orthorhombic TbReCo (Imma, No. 74)
functional: r2SCAN
remark: 4f moments left out
net magnetisation per magnetic atom with non-collinear spins allowed: 0.00 μB
magnetization allowing for noncollinear spins: 0.00 T